Simulation summary

formula  symmetry  case  theory  remark  result
trigonal PbCdSeTe  P3m1  -  HSE06@PBE  -  calculated smallest valence-to-conduction band gap at the same k-point 1.474 eV
trigonal titanium indium nitride Ti6In2N  P-3m1  1.5 GPa  SOGGA  -  average volume per atom 15.5 Å3/atom
trigonal lanthanum aluminum tungsten oxide LaAlWO6  P312  -  GW (G0W0 from r2SCAN)  -  calculated E_gap 4.94 eV
Zr3TaGa2  P-3m1  on the lattice of Zr3TaSn2  DFT-r2SCAN  -  average distance from each atom to its closest neighbor 2.908 Å; mean distance d_avg of the 11 nearest atoms from the Ga site 3.093 Å
BaBi2HfO6  R3  -  MACE-MPA-0+D3(BJ) (machine-learned potential)  without LO-TO splitting  ω_max(Γ) 576 cm^-1
cubic scandium iridium cobalt germanide ScIrCoGe  F-43m  15 GPa  PET-OMat-S (machine-learned potential)  -  average volume per atom 13.6 Å3/atom
tetragonal Ti4RuFe3 intermetallic  I4/mmm  -2.25% (001) biaxial strain  LAK  -  DOS within ~0.4 eV of E_F 0.218 states/eV per atom
cubic Li2CdIn intermetallic  F-43m  -  DFT-r2SCAN  -  formation energy per atom -0.36 eV atom⁻¹
Ag4Ge2S4TeSe  Cm  +1% biaxial strain in the (001) plane  DFT-r2SCAN  -  unit cell dimension a 7.249 Å; unit-cell edge length b 12.08 Å; unit cell dimension c 6.739 Å; density 5.130 g/cc; average distance from each atom to its closest neighbor 2.369 Å; minimum distance from Ag to its nearest neighbors 2.522 Å
rhombohedral Ca4Ni4Si3Ge  R3  +4.5% (0001) biaxial strain  HISS  -  DOS within ~0.4 eV of E_F 0.243 states/eV per atom; strain energy per atom 30.44 meV per atom; ⟨σ_∥⟩ (tension positive) 5.267 GPa
monoclinic calcium yttrium ruthenium oxide Ca2YRuO6  C2/m  -  SevenNet-0 (machine-learned potential)  not the ground state  lowest optical phonon frequency at Γ (imaginary shown as negative) 68.93 cm^-1
trigonal Hg3Zn3Se5Te  P3m1  -  DFT-PBEsol  -  formation energy per atom -0.36 eV atom⁻¹
rhombohedral lead manganese gallium oxide Pb2MnGa2O6  R-3m  5 GPa  PBEsol+SOC  -  magnetic moment 0.40 μB per atom
hexagonal vanadium nickel silicide VNi3Si2  P-6m2  -  SCAN  -  DOS within ~0.2 eV of E_F 0.692 states/eV per atom
trigonal Fe6PtNi2 intermetallic  P-3m1  -  AM05  -  DOS within ~0.2 eV of E_F 1.054 states/eV per atom; electron spin polarization in an energy window around E_F -65.06 %; largest local magnetic moment (spin contribution) 2.636 μ_B
monoclinic SnBr2I2  C2/c  0.5 GPa  DFT (LDA)  -  CBM effective mass 0.75 mₑ
MnSiN2  P63/mmc  -  DFT (LDA)  not the ground state  DOS within ~0.2 eV of E_F 0.510 states/eV per atom; electron spin polarization in an energy window around E_F -7.97 %; largest local magnetic moment (spin contribution) 2.200 μ_B
monoclinic Ca2Au2Ga3Al intermetallic  Cm  [100] axis strained uniaxially by +3.6%  DFT-r2SCAN  -  distance from aluminum to the furthest atom in its first coordination sphere 2.956 Å; average transverse strain -0.594 %
triclinic CH3F2NOS  P-1  -  DD-r2SCANH  -  calculated smallest valence-to-conduction band gap at the same k-point 9.766 eV
orthorhombic Mg2TiSiN4  Pmn21  +1% (001) biaxial strain  DFT-PBEsol  -  average volume per atom 11.6 Å3/atom
tetragonal barium lanthanum oxide Ba2La2O5  P4/mmm  -  DFT-HSE06  -  formation energy per atom -2.98 eV atom⁻¹
monoclinic InGaB2P4  C2  chemically ordered, Amm2  PET-OMat-S (machine-learned potential)  -  average volume per atom 17.0 Å3/atom
monoclinic scandium molybdenum nitride Sc3MoN4  P2/c  -  DFT-PBEsol  -  DOS within ~0.4 eV of E_F 0.209 states/eV per atom
tetragonal barium lutetium sulfide Ba3Lu2S6  I4/mmm  -  MACE-MPA-0 (machine-learned potential)  without LO-TO splitting  ω_max(Γ) 354 cm^-1